Al3Hf (I4/mmm), free-standing 0.44 nm diameter [001] nanowire, D022 structure, 8 atoms per repeat, as Al6Hf2, 300 K, current along the wire
functional: RPBE on rescaled r²SCAN geometries
remark: not checked against measurements; partly reconstructed from the ideal cut
ballistic conductance (Fermi level shifted by -0.2 eV): 2.07 G₀
ballistic conductance (Fermi level shifted by -0.1 eV): 1.41 G₀
ballistic conductance (Fermi level shifted by +0.1 eV): 1.01 G₀
ballistic conductance (Fermi level shifted by +0.2 eV): 1.21 G₀

bare GaN (10-10) slab subjected to −1.5% in-plane strain, reaction Ga(CH3)3(g) → Ga(CH3)2* + CH3* (dissociative adsorption; Ga(CH3)2 goes to the N atom and CH3 to the Ga atom) at two bonded surface atoms (bare Ga and bare N), 1.28 nm² slab cell
functional: r²SCAN+rVV10
remark: not checked against measurements
adsorption energy before reaction (negative if bound): -1.75 eV
reaction energy (from the separated reactants to the product): -2.63 eV

reaction of HfCl4 with CH3SH to form Hf(CH3S)Cl3 and HCl in the gas phase
functional: r²SCAN-D4//ωB97X-D3(BJ)
remark: the same calculation in ωB97M-V missed its lab check on transition metals' reaction enthalpies
reaction enthalpy at 298 K: 64.6 kJ/mol

W_3/θ-TaN(0001):NH (1 ML, on the next N sites)
functional: DFT (PBEsol)
remark: an idealized termination; the same calculation in r2SCAN+rVV10 missed its lab check; reactions weren't searched for, so a lower one may exist
energy of a form that breaks surface bonds, relative to the lowest intact form: -4.87 eV

amorphous In-Ga-Zn oxide (In:Ga:Zn = 1:3:6), metal with a share of the trapped electrons at interstitial H (charge -1; with two electrons trapped on metals)
functional: r²SCAN ΔSCF
remark: not checked against measurements; a learned potential made the glass; without the cell's charged background, about 0.2 eV higher per unit of positive charge; some sites may ionize in a larger cell; most sites include a lasting rearrangement of the glass; most sites are probably less stable than at charge +1
core-level Zn 2p binding-energy shift (relative to its element's mean in the defect-free film, lowest of 29 sites where that is Zn): -1.06 eV
core-level Zn 2p binding-energy shift (relative to its element's mean in the defect-free film, highest of 29 sites where that is Zn): 0.42 eV

the gas-phase protolysis Rh(EtCp)(CO)2 + HCOOH → Rh(HCOO)(CO)2 + EtCpH, EtCpH: 1-ethylcyclopentadiene
functional: ωB97X-D3(BJ)
Rh-O distance (new bond in the first product): 2.11 Å
Rh-O Mayer bond order (new bond in the first product): 0.84
Hirshfeld charge on the Rh in the first product: 0.28 e
H-C distance (new bond in the second product): 1.11 Å
H-C Mayer bond order (new bond in the second product): 0.92

CH3CH2OH adsorbate on the Rh(111) slab with a pre-existing adlayer of 1.9 Cp rings/nm², simulation cell of 1.57 nm² in the surface plane
functional: RPBE//rev-vdW-DF2
remark: the same calculation in rev-vdW-DF2 missed its lab check on clean surfaces
adsorption energy (negative if bound): 0.25 eV

VSi2 (P6222), randomly placed interstitial O atoms, 5.8 per 100 lattice sites, begun with parallel moments
functional: DFT (PBEsol)
remark: the interstitials may not be on their most stable site; not fully relaxed
density of states at the Fermi level: 0.52 states/(eV atom)

hydroxylated α-cristobalite SiO2(101) (single silanols, 4.9 OH/nm²), band of the antisymmetric N-C stretch of CH3 bonded to N (mixed with the rock of CH3 bonded to N; the higher in wavenumber of 2 such; 2 modes per cell) at the reacting site after the step O-Mo(NMe2)3* → O-MoH(NMe2)2* + MeN=CH2 (earlier: Mo(NMe2)4 binds at O-H and loses NMe2 as HNMe2), lateral cell size 1.6 nm²
functional: r²SCAN+rVV10
remark: such values missed their lab check in r2SCAN+rVV10; the product may have lower forms
harmonic wavenumber (intensity-weighted mean): 1178 cm-1

the aqueous cleavage of the Si-Si bond of Si(OSiH3)(SiH3)(OH)-SiH3 (a cluster model of silicon with oxygen) by F⁻, 3 further explicit waters, etchant at 1 mol/L, associative path
functional: ωB97M-V/SMD//B3LYP-D4
remark: this method missed its lab check; no saddle was found, so a constrained structure stands in for it; in ωB97M-V/SMD it lies below a neighboring minimum, so is no barrier from that side
Gibbs energy of the first transition state relative to the separated reactants (Si-F forms, 25 °C): 19.5 kJ/mol

amorphous In-Ga oxide (In:Ga = 3:1), Ga atom (bonded to 5 O; 2.43 Å from the defect) at an O vacancy (charge 0; the missing O was bonded to 3 In and 1 Ga; nearest metals In at 1.7 Å, In at 2.0 Å, Ga at 2.4 Å, In at 2.7 Å and In at 3.6 Å)
functional: LAK on r²SCAN geometries
remark: such values missed their lab check; a learned potential made the glass
quadrupole coupling C_Q of ⁷¹Ga: 39.1 MHz

Ir (iridium) (Fm-3m), Cl-O pair (both atoms off-center substitutionals on Ir sites), 108-site supercell, r = 2.23 Å, lattice-site spacing 2.72 Å, no neighbours of the host in common, Cl with 4 Ir neighbours, O with 2 Ir neighbours
functional: PBEsol on rescaled r²SCAN geometries
remark: the same calculation in r2SCAN missed its lab check on indium's pairs in Cu and Ag; may include binding to the vacancies beside the guests; the interaction reaches far, so further shells and periodic images may matter
binding energy (positive if they attract): 0.925 eV

scission of surface-bound SiF(CH3)3 into surface-bound SiF(CH3)2 and CH3 on W(110)
functional: r²SCAN+rVV10//rev-vdW-DF2
remark: the same calculation in rev-vdW-DF2 missed its lab check; a lower path, on which other bonds change too, may exist; only an estimate, as no saddle converged
activation barrier from the adsorbed reactant: 1.28 eV
energy of the transition state relative to the gas-phase reactant: 0.58 eV

SiBr2CH3 adsorbed on Si-terminated ZrSi2(021) (c < a < b)
functional: optB88-vdW//rev-vdW-DF2
remark: the same calculation in rev-vdW-DF2 missed its lab check
formation energy (against CH4(g), SiH4(g), HBr(g) and H2(g)): -2.76 eV

initially bare monoclinic HfO2(-111), then modified (O replaced by 2 Br: 0.8 per nm²), recoil ejection of HfBr from the surface, kick along the outward normal to the group HfBr as a whole with ligands that it shared with its neighbours, which has 6 Hf-O and 1 Br-Hf bonds to the surface and whose Hf lies 2.67 Å below the highest atom, 1.31 nm² cell at 0 K
functional: HSE06 on r²SCAN geometries
remark: not checked against measurements
frozen-atom removal energy (to take neutral HfBr far away with every atom frozen): 21.68 eV

RuO(chd) adsorbed on Ru(10-15) precovered with 11.8 O per nm², 1.35 nm² cell, chd: 1,3-cyclohexadiene
functional: optB88-vdW//rev-vdW-DF2
remark: the same calculation in rev-vdW-DF2 missed its lab check on clean surfaces; the layer rearranges into a higher form than its reference, and a lower one may exist; an adsorbed state may be short-lived; the search may have missed a lower arrangement of the layer
formation energy (against Ru(s), CH4(g), H2O(g) and H2(g)): 6.67 eV

amorphous Ga2O3, Ga atom (bonded to 5 O; 3.56 Å from the defect) at an O vacancy holding one H (charge -1; as H on metal; the missing O was bonded to 3 Ga; nearest metals Ga at 1.6 Å, Ga at 1.9 Å, Ga at 2.1 Å, Ga at 3.2 Å and Ga at 3.4 Å)
functional: r2SCAN meta-GGA
remark: not checked against measurements; a learned potential made the glass; metals trap two of the electrons; without the cell's charged background, about 0.2 eV higher per unit of positive charge; with the core hole its sign may differ
initial-state Ga 1s binding-energy shift (relative to its element's mean in the defect-free film): 0.42 eV
initial-state Ga 1s binding-energy shift (relative to the same atom without the defect): 0.05 eV

initially unpassivated silver (111) surface with sulfur adsorbed to an areal density of 10.4 atoms/nm², lateral cell area of 0.86 nm²
functional: r²SCAN+rVV10
remark: a rebuilt layer, which a real surface needn't reach; from a provisional projection
mean S-Ag ICOHP (added S bonded to 6 Ag, with at least one of those over 0.6 Å above it): -1.10 eV
mean S-Ag bond order ICOBI (added S bonded to 6 Ag, with at least one of those over 0.6 Å above it): 0.18

cleavage of WOF4* into WF4* + O* on a tetragonal WSi2(112) slab terminated by Si and pre-covered by 3.2 N(CH3)2 per nm², simulation cell of 1.24 nm² in the surface plane
functional: harmonic transition-state theory on RPBE//rev-vdW-DF2
remark: the barrier may be too high, as the path starts above the reactants' lowest state; the surface itself rearranges; a lower path, on which other bonds change too, may exist; any barrier to entering the layer is left out; only an estimate, as no saddle converged; may be too fast, as any rise to the separated fragments isn't counted; further bonds break past the saddle
log10 of the reaction probability per collision from the gas (300 °C, if the layer doesn't block it): -23.6

P on Si's site near the interface of SiO2 on Si(001) (model 3), at a depth of 3.4 Å in the Si from interface 1
functional: HISS
remark: one site in one model; the same calculation in HSE06 missed its lab check
transition level above valence band of Si (+1/0): 1.38 eV

Si (silicon) (Fd-3m), arsenic interstitial at the 90° Shockley partial, Burgers vector 1/6⟨112⟩, line along ⟨110⟩, glide plane (111), core structure: glide set, with the double-period reconstruction, one defect per 15.4 Å of line
functional: HSE06 on r²SCAN geometries
remark: not checked against measurements
most stable charge state (at the core, Fermi level at mid-gap): 0.00 e
most stable charge state (in the bulk, Fermi level at mid-gap): 0.00 e
transition level above the bulk valence band (+1/0, at the core): 0.37 eV
transition level above the bulk valence band (+3/0, in the bulk): 0.36 eV
transition level above the bulk valence band (0/-1, in the bulk): 0.81 eV

cubic yttrium oxide, aluminum replacing yttrium next to hafnium replacing yttrium, charge -1, C1 symmetry, atom: the defect's Al, with 2 O as neighbours
functional: r2SCAN meta-GGA
single-atom (Einstein) wavenumber (stiffest axis, with all other atoms held): 487 cm-1
single-atom (Einstein) wavenumber (middle axis, with all other atoms held): 369 cm-1
single-atom (Einstein) wavenumber (softest axis, with all other atoms held): 232 cm-1

H3O⁺-promoted hydrolysis of the Ge–O bond of the SiGe oxide model cluster Ge(OH)3-OSiH3 in water, 2 extra explicit H2O, [etchant] = 1 M, associative pathway
functional: ωB97M-V/C-PCM//B3LYP-D4
remark: this method missed its lab check; in ωB97M-V/SMD it lies below a neighboring minimum, so is no barrier from that side; probably too high, as the hydronium must stay beside the bond
Gibbs energy of the first transition state relative to the separated reactants (Ge-O forms and H transfer, 25 °C): 37.2 kJ/mol

a-InGaO (In:Ga = 1:5), O atom (bonded to 3 Ga; 2.81 Å from the defect) at an O vacancy (charge 0; the missing O was bonded to 2 In and 2 Ga; nearest metals Ga at 1.0 Å, Ga at 2.2 Å, In at 2.2 Å, In at 2.8 Å and Ga at 3.2 Å)
functional: HSE06 on r²SCAN geometries
remark: such values missed their lab check; a learned potential made the glass
quadrupole coupling C_Q of ¹⁷O: 6.87 MHz